Bi_P point defect in unsupported 1L black phosphorus by r2SCAN+rVV10 => most stable charge with Fermi level in mid gap 0.00 e
C on B's site beside C on N's site in free-standing monolayer h-BN by rev-vdW-DF2 => most stable charge with Fermi level in mid gap 0.00 e
Ge_Se defect in a free-standing 1T-PtSe2 monolayer by rev-vdW-DF2 => most stable charge with Fermi level in mid gap 0.00 e
P-for-Se substitution in a freestanding 2H-phase WSe2 monolayer by rev-vdW-DF2 => most stable charge with Fermi level in mid gap -1 e
F_S defect in a free-standing 1T-ZrS2 monolayer by HSE06 hybrid DFT => most stable charge with Fermi level in mid gap 1 e, highest stable charge 1 e, lowest stable charge 0.00 e
vanadium on Mo's site in free-standing monolayer MoS2 (2H) under 2% biaxial compression by r2SCAN+rVV10 => most stable charge with Fermi level in mid gap -1 e
Au adatom on freestanding 1L-WS2 (2H, biaxial strain ε = +4%) by HSE06 hybrid DFT => most stable charge with Fermi level in mid gap 0.00 e, highest stable charge 1 e, lowest stable charge 0.00 e
cross-layer V_Se–N_Se complex in freestanding single-layer 2H-MoSe2 by rev-vdW-DF2 => most stable charge with Fermi level in mid gap 0.00 e
Hf-for-Mo substitution in a freestanding 2H-phase MoTe2 monolayer by r2SCAN+rVV10 => most stable charge with Fermi level in mid gap -1 e
an adatom of Au on free-standing monolayer 1T-SnS2 by dielectric-dependent range-separated hybrid r2SCAN => most stable charge with Fermi level in mid gap 1 e, highest stable charge 1 e, lowest stable charge -1 e
vacancy on an outer site of N in free-standing monolayer MoSi2N4 by dielectric-dependent range-separated hybrid r2SCAN => most stable charge with Fermi level in mid gap 0.00 e, highest stable charge 1 e, lowest stable charge -1 e
vacancy on the Sn site of free-standing puckered single-layer SnSe by r2SCAN+rVV10 => most stable charge with Fermi level in mid gap -2 e
O on an inner site of N in free-standing monolayer WSi2N4 by dielectric-dependent range-separated hybrid r2SCAN => most stable charge with Fermi level in mid gap 1 e, highest stable charge 1 e, lowest stable charge -1 e
monolayer puckered GeS (free-standing) containing Zn_Ge by dielectric-dependent range-separated hybrid r2SCAN (remark: a charge is only barely stable) => most stable charge with Fermi level in mid gap 0.00 e, highest stable charge 0.00 e, lowest stable charge -1 e
adatom of Ge on free-standing puckered monolayer GeSe by r2SCAN+rVV10 => most stable charge with Fermi level in mid gap 0.00 e
OH on Se's site in free-standing monolayer 1T-SnSe2 by dielectric-dependent range-separated hybrid r2SCAN => most stable charge with Fermi level in mid gap 1 e, highest stable charge 1 e, lowest stable charge 0.00 e
adsorbed platinum atom on freestanding single-layer arsenene (β phase) by rev-vdW-DF2 => most stable charge with Fermi level in mid gap 0.00 e
an adatom of S on the S face on free-standing monolayer WSSe (Janus 2H) by dielectric-dependent range-separated hybrid r2SCAN (remark: a charge is only barely stable) => most stable charge with Fermi level in mid gap 0.00 e, highest stable charge 1 e, lowest stable charge 0.00 e
F on Se's site in free-standing monolayer 1T-ZrSe2 by r2SCAN+rVV10 => most stable charge with Fermi level in mid gap 1 e
adatom of S on the Se face of free-standing Janus 2H-MoSSe monolayer by HSE06 hybrid DFT => most stable charge with Fermi level in mid gap 0.00 e, only stable charge 0.00 e
an adatom of Ti on free-standing monolayer antimonene (buckled honeycomb) by HSE06 hybrid DFT => most stable charge with Fermi level in mid gap 0.00 e, highest stable charge 1 e, lowest stable charge -1 e
adatom of O on free-standing puckered monolayer SnS by dielectric-dependent range-separated hybrid r2SCAN (remark: a charge is only barely stable) => most stable charge with Fermi level in mid gap 0.00 e, highest stable charge 2 e, lowest stable charge -2 e
an adatom of Au on free-standing monolayer InSe by dielectric-dependent range-separated hybrid r2SCAN => most stable charge with Fermi level in mid gap 1 e, highest stable charge 1 e, lowest stable charge -1 e
Sn_Ga defect in a free-standing GaS monolayer by dielectric-dependent range-separated hybrid r2SCAN => most stable charge with Fermi level in mid gap 1 e, highest stable charge 1 e, lowest stable charge -1 e
W_i (intralayer) in free-standing monolayer 2H-WTe2 by HSE06 hybrid DFT => most stable charge with Fermi level in mid gap 0.00 e, highest stable charge 1 e, lowest stable charge -1 e
P_S defect in a free-standing 1T-PtS2 monolayer by rev-vdW-DF2 => most stable charge with Fermi level in mid gap 0.00 e